First-principles data

Task: estimate the r2SCAN meta-GGA result for the Sc-Nb-Co-Bi compound ScNbCo₂Bi₂ in Pmn2₁.
Answer: electron effective mass along c 1.2 mₑ, electron effective mass along a 1.7 mₑ and electron effective mass along the b axis 2.1 mₑ